Simulation summary

formula, symmetry, case, method, remark, result
N5VW4, "I4/m, #87", under 4.5 GPa, MACE-MPA-0 (machine-learned potential), -, volume per atom 9.9 Å³ per atom
L12 triiron aluminide, -, -, vdW-DF, -, volume per atom 12.7 Å³ per atom
PbSi6Sn, "P-42m, #111", in the SnGeSi6 lattice, PBE, -, nearest-neighbor distance averaged over all atoms 2.399 Å; avg. NN distance at the Pb site (4 neighbors) 2.568 Å
ClH2Na2P, "Pm, #6", -, PBE+D3(BJ), -, mean radius of the first coordination shell around the sodium site 2.538 Å
ScIn3Al2N6, Cm, -, PBEsol, -, electron effective mass 0.20 m_0
Ge3Si2Sn, "P3m1, #156", -2% uniaxial deformation along [0001], GFN1-xTB (tight binding), -, ΔE vs. the undeformed cell 3.366 meV per atom; uniaxial normal stress (compression negative) -2.164 GPa
FeMnNiPt, "Pmmm, #47", "ε_biax = +2.4% in the (010) plane, all other strains zero", PBE, -, magnetic moment per atom 1.83 μ_B/atom
Hf2O6PbSr, "P4/mmm, #123", -, PBEsol, doubtful, electron effective mass 0.46 m_0
CsF2I, "R-3m, #166", -, PBEsol, without LO-TO splitting, maximum zone-center phonon frequency (no LO-TO splitting) 441 1/cm
AgAlCuNi, "F-43m, #216", -, EAM (force field), -, minimum optical phonon frequency ω_min at the Γ point (imaginary modes negative) 140.6 1/cm
La2CoO4, I4/mmm, -, PET-OMat-S (machine-learned potential), -, C44 54.94 GPa; Poisson's ratio νH in the Hill approximation 0.262; longitudinal sound velocity vl (polycrystalline) 5.073 km/s; isotropic aggregate VS 2.882 km/s; θD^el 398.9 K
ordered GaSe0.5S0.5, "P-6m2, #187", -, LDA, -, volume per atom 22.0 Å³ per atom
AuCdLu6, "Pm-3, #200", -, LDA, -, density of states N(E) averaged over approximately EF ± 0.2 eV 1.376 states/eV per atom
ordered In0.5Sc0.5N, "P3m1, #156", -, PBE0, -, calculated energy band gap 2.97 eV
RbLaF4, R-3m, +1.6% biaxial strain in the (0001) plane, GW (G₀W₀@PBE), doubtful, calculated energy band gap 13.74 eV
CaO6SnZr2, "Pmm2, #25", -, MACE-MPA-0 (machine-learned potential), doubtful: it relaxed to a cell whose proportions differ from the given one's by over 8%, bulk elastic modulus 80 GPa